Simulation summary

Task: estimate the HSE06-D3(BJ)//r2SCAN+rVV10 result for the reaction Cu* + Br* + 2 NH3(g) → Cu vacancy + CuBr(NH3)2(g) at a top Cu atom (originally bonded to 3 Br) on CuBr(110) (1.78 nm² cell) (remark: not checked against measurements; the whole slab distorted, so it may not be the real surface).
Answer: ΔE_overall per atom removed 1.04 eV

Task: estimate the RPBE//r2SCAN+rVV10 result for the etch reaction MgF2(s) + H2O(g) → MgF(OH)(g) + HF(g) of bulk solid MgF2 (P42/mnm) (remark: only r2SCAN+rVV10 has a lab check's verdict).
Answer: ΔE_overall per atom removed 3.74 eV

Q: What does r2SCAN+rVV10 give for the etch reaction NiF2(s) + HNMe2(g) → NiF(NMe2)(g) + HF(g) of bulk solid NiF2 (P42/mnm)?
A: The ΔE_overall per atom removed is 3.67 eV.

Q: What does ωB97M-V//r2SCAN+rVV10 give for the reaction Al* + 3 HCl(g) + 2 N2H4(g) → Al vacancy holding 3 H + AlCl3(N2H4)2(g) at a top Al atom (originally bonded to 3 O) on bare (0001) surface of α-Al2O3 (1.37 nm² surface cell) (remark: not checked against measurements)?
A: The ΔE_overall per atom removed is -4.09 eV.

Task: estimate the ωB97M-V//r2SCAN+rVV10 result for the reaction Ba* + 2 F* + 2 SiCl4(g) → Ba vacancy + BaCl2(g) + 2 SiFCl3(g) at a top Ba atom (originally bonded to 7 F) on BaF2 (111) (1.48 nm² surface cell) (remark: r2SCAN+rVV10 missed its lab check on which materials etch).
Answer: ΔE_overall per atom removed 4.60 eV

Task: estimate the r2SCAN+rVV10 result for the etch reaction CuCl2(s) + 2 CH3COOH(g) → Cu(CH3COO)2(g) + 2 HCl(g) of bulk solid CuCl2 (C2/m).
Answer: ΔE_overall per atom removed 2.04 eV

Q: What does ωB97M-V//r2SCAN+rVV10 give for the reaction Al* + 3 F* + Htfac(g) → Al vacancy + AlF2(tfac)(g) + HF(g) (tfac = trifluoroacetylacetonate) at a top Al atom (originally bonded to 6 F) on (01-12) surface of α-AlF3 at its hexacoordinate site (1.92 nm² surface cell) (remark: r2SCAN+rVV10 missed its lab check on which materials etch)?
A: The ΔE_overall per atom removed is 4.47 eV.

Q: What does ωB97M-V//r2SCAN+rVV10 give for the etch reaction SrF2(s) + HI(g) → SrFI(g) + HF(g) of bulk SrF2 (Fm-3m) (remark: only r2SCAN+rVV10 has a lab check's verdict)?
A: The ΔE_overall per atom removed is 4.12 eV.

Q: What does RPBE//r2SCAN+rVV10 give for the reaction Sc* + 3 F* + 3 CF3COOH(g) → Sc vacancy + Sc(CF3COO)3(g) + 3 HF(g) at a top Sc atom (originally bonded to 5 F) on 5-coordinated surface site of ScF3 (100) (1.62 nm² surface cell) (remark: r2SCAN+rVV10 missed its lab check on which materials etch; includes a rearrangement of the surface; the vacancy's form may be peculiar to r2SCAN+rVV10)?
A: The ΔE_overall per atom removed is 4.86 eV.

Q: What does rev-vdW-DF2//r2SCAN+rVV10 give for the reaction Ga* + 3 F* + 2 C2H6(g) → Ga vacancy + GaF(C2H5)2(g) + 2 HF(g) at a top Ga atom (originally bonded to 6 F) on GaF3 (01-12) facet at its site of sixfold coordination (2.01 nm² surface cell) (remark: r2SCAN+rVV10 missed its lab check on which materials etch)?
A: The ΔE_overall per atom removed is 5.21 eV.

Task: estimate the r2SCAN+rVV10 result for the reaction Hf* + 4 F* + NH3(g) → Hf vacancy + HfF4(NH3)(g) at a top Hf atom (originally bonded to 6 F; already out on the surface, 6.3 Å from its lattice site) on F-terminated m-HfO2(-111) (18.3 F nm⁻²) (rebuilt surface, 1.31 nm² simulation cell) (remark: not checked against measurements; the surface has many rebuilt forms, and lower ones may exist; the surface is metastable, as it has a lower form).
Answer: ΔE_overall per atom removed 1.47 eV

Task: estimate the rev-vdW-DF2//r2SCAN+rVV10 result for the etch reaction MgCl2(s) + 2 SMe2(g) → MgCl2(SMe2)2(g) of bulk MgCl2 (R-3m) (remark: only r2SCAN+rVV10 has a lab check's verdict).
Answer: ΔE_overall per atom removed 0.65 eV